formula; symmetry; system; theory; remark; m_e* [mₑ]
FrLiHgS2; I-4m2; on the lattice of FrLiHgSe2; PBEsol; -; 0.16
MgCuP; P4/nmm, No. 129; -; HSE06; -; 0.46
La4AlSiNO8; P21/c, No. 14; -; r2SCAN; -; 0.70
Lu2CN2O2; P63/mmc, No. 194; -; HSE06; -; 0.61
monoclinic gadolinium orthoniobate; -; -2% uniaxial strain parallel to [010]; PBEsol; doubtful; 2.69
VS2H; R3m, No. 160; -; rVV10; -; 1.03
C20H8S2; P21/c, No. 14; under 4.5 GPa pressure; HSE06+D3(BJ); -; 2.38
K5CuAs2; R-3m, No. 166; -; r2SCAN; -; 0.24